Simulation summary

Calculations on an O atom (bonded to 4 In; 2.97 Å from the defect) at an O vacancy holding one H (charge +1; as H on metal; the missing O was bonded to 4 In; nearest metals In at 2.1 Å, In at 2.2 Å, In at 2.3 Å, In at 2.6 Å and In at 3.5 Å) in amorphous mixed oxide of indium, gallium and zinc in the atomic proportions 10:1:1 with HSE06 on r2SCAN geometries (remark: such values missed their lab check; a learned potential made the glass) yield a ¹⁷O quadrupole coupling constant (C_Q) of 2.18 MHz.
Calculations on an O atom (bonded to 2 In, 1 Ga and 1 Zn at 1.89 to 2.21 Å) in amorphous InGaZnO4 of low density (5.24 g/cm³) (defect-free, quenched sample 1) with r2SCAN with semicore states (remark: such values missed their lab check; a learned potential made the glass) yield a ¹⁷O quadrupole coupling constant (C_Q) of 2.18 MHz.
With r2SCAN with semicore states, we obtain for an O atom (bonded to 3 In and 1 Zn at 2.09 to 2.26 Å) in amorphous mixed oxide of indium, gallium and zinc in the atomic proportions 2:1:3 (melt-quench model no. 2, without defects) (remark: such values missed their lab check; a learned potential made the glass) a ¹⁷O quadrupole coupling constant (C_Q) of 3.58 MHz.
With DFT-r2SCAN, we obtain for an O atom (bonded to 1 In and 2 Ga at 1.83 to 2.07 Å) in amorphous mixed oxide of indium, gallium and zinc in the atomic proportions 2:1:1 (melt-quench model no. 6, without defects) (remark: such values missed their lab check; a learned potential made the glass) a ¹⁷O quadrupole coupling constant (C_Q) of 5.24 MHz and a quadrupolar asymmetry parameter ηQ of 0.31.
Calculations on an O atom (bonded to 3 In and 1 Ga at 2.09 to 2.24 Å) in amorphous In-Ga mixed oxide with a molar In-to-Ga ratio of 3:1 (melt-quench model no. 3, without defects) with r2SCAN with semicore states (remark: such values missed their lab check; a learned potential made the glass; the sign means little, as η is near 1) yield a ¹⁷O quadrupole coupling constant (C_Q) of -1.73 MHz.
With LAK on r2SCAN geometries, we obtain for an O atom (bonded to 2 In, 1 Ga and 1 Zn at 2.00 to 2.28 Å) in amorphous mixed oxide of indium, gallium and zinc in the atomic proportions 1:1:2 (melt-quench model no. 6, without defects) (remark: such values missed their lab check; a learned potential made the glass) a ¹⁷O quadrupole coupling constant (C_Q) of 2.31 MHz.
Calculations on an O atom (bonded to 1 In and 3 Zn; 3.89 Å from the defect) at interstitial H (charge +1; as a hydroxyl; nearest metals Zn at 2.5 Å, In at 2.6 Å, Zn at 2.6 Å, Zn at 2.6 Å and Zn at 2.6 Å) in amorphous In-Zn mixed oxide with a molar In-to-Zn ratio of 1:3 with LAK on r2SCAN geometries (remark: such values missed their lab check; a learned potential made the glass) yield a ¹⁷O quadrupole coupling constant (C_Q) of 2.99 MHz.
Calculations on an O atom (bonded to 2 In and 2 Ga; 3.13 Å from the defect) at interstitial H (charge -1; as H on metal; nearest metals In at 1.8 Å, In at 2.1 Å, Ga at 3.3 Å, Zn at 3.4 Å and In at 3.6 Å) in amorphous mixed oxide of indium, gallium and zinc in the atomic proportions 2:2:1 with DFT-r2SCAN (remark: such values missed their lab check; a learned potential made the glass; usually not the lowest form at this charge) yield a ¹⁷O quadrupole coupling constant (C_Q) of -3.10 MHz and a quadrupolar asymmetry parameter ηQ of 0.41.
With LAK on r2SCAN geometries, we obtain for an O atom (bonded to 2 In and 2 Ga; 3.86 Å from the defect) at interstitial H (charge +1; as a hydroxyl; nearest metals In at 2.6 Å, In at 2.7 Å, In at 2.7 Å, In at 3.0 Å and Ga at 3.0 Å) in amorphous In-Ga mixed oxide with a molar In-to-Ga ratio of 1:1 (remark: such values missed their lab check; a learned potential made the glass; includes a lasting rearrangement of the glass) a ¹⁷O quadrupole coupling constant (C_Q) of -2.08 MHz.
Calculations on an O atom (bonded to 3 Ga at 1.86 to 2.09 Å) in glassy Ga2O3 (melt-quench model no. 1, without defects) with LAK on r2SCAN geometries (remark: such values missed their lab check; a learned potential made the glass; the sign means little, as η is near 1) yield a ¹⁷O quadrupole coupling constant (C_Q) of -4.54 MHz.
Calculations on an O atom (bonded to 1 Ga and 2 Zn at 1.83 to 2.13 Å) in amorphous mixed oxide of indium, gallium and zinc in the atomic proportions 1:3:6 (melt-quench model no. 2, without defects) with HSE06 on r2SCAN geometries (remark: such values missed their lab check; a learned potential made the glass) yield a ¹⁷O quadrupole coupling constant (C_Q) of 5.64 MHz.
With DFT-r2SCAN, we obtain for an O atom (bonded to 3 In and 1 Zn; to 2 In and 1 Zn without the defect; 3.01 Å from the defect) at an O vacancy holding one H (charge +1; as H on metal; the missing O was bonded to 2 In and 1 Zn; nearest metals In at 2.0 Å, Zn at 2.1 Å, In at 2.2 Å, In at 3.1 Å and Zn at 3.7 Å) in amorphous In-Zn mixed oxide with a molar In-to-Zn ratio of 1:1 (remark: such values missed their lab check; a learned potential made the glass) a ¹⁷O quadrupole coupling constant (C_Q) of 1.41 MHz and a quadrupolar asymmetry parameter ηQ of 0.35.
With LAK on r2SCAN geometries, we obtain for an O atom (bonded to 2 In and 2 Zn; 3.47 Å from the defect) at interstitial H (charge -1; as a hydroxyl; nearest metals Zn at 2.6 Å, In at 2.7 Å, In at 2.8 Å, Zn at 2.9 Å and In at 3.1 Å) in amorphous In-Zn oxide (In:Zn = 2:1) (remark: such values missed their lab check; a learned potential made the glass; it may ionize in a larger cell; metals trap two of the electrons, and in HSE06 such forms are almost never as stable as charge +1) a ¹⁷O quadrupole coupling constant (C_Q) of 2.97 MHz.
Calculations on an O atom (bonded to 1 In and 2 Ga; 3.57 Å from the defect) at an O vacancy (charge 0; the missing O was bonded to 1 In and 2 Ga; nearest metals In at 1.6 Å, Ga at 1.7 Å, Ga at 2.9 Å, In at 3.1 Å and Zn at 3.4 Å) in amorphous mixed oxide of indium, gallium and zinc in the atomic proportions 1:2:1 with HSE06 on r2SCAN geometries (remark: such values missed their lab check; a learned potential made the glass; includes a lasting rearrangement of the glass) yield a ¹⁷O quadrupole coupling constant (C_Q) of 3.60 MHz.
With DFT-r2SCAN, we obtain for an O atom (bonded to 3 In; 2.99 Å from the defect) at an O vacancy (charge 0; the missing O was bonded to 3 In and 1 Zn; nearest metals In at 1.9 Å, In at 2.0 Å, In at 2.4 Å, Zn at 2.7 Å and Ga at 3.6 Å) in amorphous In-Ga-Zn oxide (In:Ga:Zn = 4:1:1) (remark: such values missed their lab check; a learned potential made the glass; it may ionize in a larger cell) a ¹⁷O quadrupole coupling constant (C_Q) of 4.20 MHz and a quadrupolar asymmetry parameter ηQ of 0.28.
Calculations on an O atom (bonded to 1 In and 2 Ga at 1.85 to 2.22 Å) in amorphous In-Ga-Zn oxide (In:Ga:Zn = 3:1:2) (defect-free, quenched sample 1) with r2SCAN with semicore states (remark: such values missed their lab check; a learned potential made the glass) yield a ¹⁷O quadrupole coupling constant (C_Q) of 6.13 MHz.